Simulation summary

We ran LDA+SOC on CdMn2Si (P4/mmm, no. 123) and found that its computed band gap is 0.00 eV.
When TaW2TiSi4 (Pmm2, no. 25) is calculated with PET-OMat-S (machine-learned potential), the lowest q = 0 optical phonon frequency ν_opt (minus sign if imaginary) is 59.54 cm^-1.
We ran DFT (PBEsol) on Zn2ZrO4 (Pbam) and found that its lowest q = 0 optical phonon frequency ν_opt (minus sign if imaginary) is 57.02 cm^-1, its relative permittivity ε_r (electronic contribution, averaged over directions) is 4.849 and its static refractive index n(0) averaged over directions is 2.202.
When GaScYN3 (P3m1, no. 156) is calculated with PBEsol on HSE06 bands + SOC, the hole mobility in the ab plane at 300 K is 60.19 cm²/Vs, the mobility of holes in the c direction at 300 K is 298.5 cm²/Vs, the hole mobility parallel to the applied stress at 300 K is 60.19 cm²/Vs and the 300 K mobility of holes averaged over directions perpendicular to the stress is 179.3 cm²/Vs.
We ran HSE06 hybrid DFT on GaIn3Sc2N6 (C2/m, no. 12) and found that its computed band gap is 2.49 eV.
We ran DFT (PBEsol) on In2CsRbSe4 (P-6m2, no. 187) (lattice parameters set to RbCsSc2Se4 values) (remark: without LO-TO splitting) and found that its highest Γ-point phonon frequency is 217 cm^-1.
When Au2Pd3Sr (P6/mmm, no. 191) is calculated with PBEsol+DMFT, the maximum dynamically screened moment of a d shell in the paramagnetic state is 0.031 Bohr magnetons, the maximum short-time (τ = 0) d-shell moment is 0.574 Bohr magnetons and the quasi-particle mass in units of the bare band mass is 1.037.
We ran r²SCAN-L on Y2LaNC2 (P-3m1, no. 164) (-1% (0001) biaxial strain) and found that its average DOS within approximately ±0.2 eV of the Fermi level is 1.073 states/eV per atom, its E_strain is 3.029 meV per atom and its mean biaxial stress (tension positive) is -2.476 GPa.
We ran r2SCAN meta-GGA on SnAu4Sc (P6/mmm, no. 191) and found that its average DOS within approximately ±0.2 eV of the Fermi level is 0.374 states/eV per atom.
When Zn3Pt2Sc (P6/mmm, no. 191) is calculated with DFT (PBEsol), the formation energy per atom is -0.66 eV per atom.
We ran G0W0+BSE on RbC2N2Br (C2/m) and found that its E_b^exc of the direct-exciton ground state is 3.121 eV, its energy of the first bright exciton is 6.169 eV and its refractive index n at 589 nm with electron-hole interaction is 1.560.
When ScPtIn (P-62m) is calculated with HISS+SOC, the atomic volume is 19.2 A^3/atom.
We ran DFT (PBEsol) on CsCl-type KH (Pm-3m) (+2.4% biaxial strain in the (001) plane) and found that its E_strain is 3.093 meV per atom and its mean biaxial stress (tension positive) is 1.183 GPa.
We ran DFT (PBEsol) on Si2GeSn (R3m, no. 160) and found that its atomic volume is 23.9 A^3/atom.
When V2Cs2TeSSe4 (P1, no. 1) is calculated with DFT (PBEsol), the isotropic shear modulus μ (Hill approximation) is 8.26 GPa, the Young's modulus (Voigt–Reuss–Hill average) is 21.03 GPa, the highest zone-center phonon frequency of the computed cell is 439.3 cm^-1, the enthalpy of mixing ΔH_mix from the P-1 end members CsVSSe2 and CsVTeSe2 is 9.998 meV per atom, the Poisson's ratio ν_H in the Hill approximation is 0.272 and the longitudinal acoustic velocity (polycrystalline average) is 2.385 km/s.
When Bi2TlO4F (C2/m) is calculated with r2SCAN meta-GGA, the m_e* is 0.59 m₀.
When Si5C (P-6m2, no. 187) is calculated with DFT (PBEsol), the computed band gap is 0.00 eV.
We ran PBEsol+D3(BJ) on α-N (Pa-3) (at 4.5 GPa) and found that its atomic volume is 14.2 A^3/atom.
We ran DFT (PBEsol) on MgMnC2O6 (R-3, no. 148) and found that its lowest q = 0 optical phonon frequency ν_opt (minus sign if imaginary) is 171.0 cm^-1.
We ran DFT (PBEsol) on AgCuZnGeTe4 (I-4) and found that its computed band gap is 0.00 eV.
When Li2InGaSe4 (I-4) (at 6 GPa) is calculated with B3LYP, the atomic volume is 22.7 A^3/atom.
When NbTaHfC2 (Imm2, no. 44) (-1% (001) biaxial strain) is calculated with DFT (PBEsol), the lowest q = 0 optical phonon frequency ν_opt (minus sign if imaginary) is 128.6 cm^-1.
When 10H-ZnS (-0.8% (0001) biaxial strain) is calculated with r2SCAN meta-GGA, the E_strain is 1.278 meV per atom and the mean biaxial stress (tension positive) is -1.324 GPa.
When CuW3 (Pm-3n, no. 223) (lattice parameters set to W3Al values) is calculated with r2SCAN meta-GGA, the average nearest-neighbor distance ⟨d_NN⟩ is 2.562 Å and the mean bond length between the Cu site and its 12 nearest neighbours is 2.782 Å.
When antiperovskite InTi3N is calculated with PET-OMat-S (machine-learned potential) (remark: without LO-TO splitting), the highest Γ-point phonon frequency is 564 cm^-1.
When ZrSi2Ge (I4/mmm) is calculated with PET-OMAD-S (machine-learned potential), the atomic volume is 16.1 A^3/atom.
When GaCoS (Pmn21, no. 31) is calculated with r2SCAN meta-GGA, the lowest q = 0 optical phonon frequency ν_opt (minus sign if imaginary) is 80.18 cm^-1.
When In5P4Sb (I-4m2) is calculated with DFT-LDA, the lowest q = 0 optical phonon frequency ν_opt (minus sign if imaginary) is 36.13 cm^-1.
We ran r2SCAN meta-GGA on TiHf2SiC4 (P3m1, no. 156) and found that its formation energy per atom is -0.30 eV per atom.
When W3B2 (P4/mbm, no. 127) is calculated with PET-OMat-S (machine-learned potential), the formation energy per atom is -0.26 eV per atom.
When ScIrGa2 (Cmcm) (+3% uniaxial strain along [010]) is calculated with DFT-LDA, the average DOS within approximately ±0.2 eV of the Fermi level is 0.603 states/eV per atom, the E_strain is 6.510 meV per atom and the uniaxial tensile stress (negative in compression) is 4.388 GPa.
When AgCuGeS2Te (Cm, no. 8) (-1.5% (010) biaxial strain) is calculated with DFT (PBEsol), the atomic volume is 21.8 A^3/atom.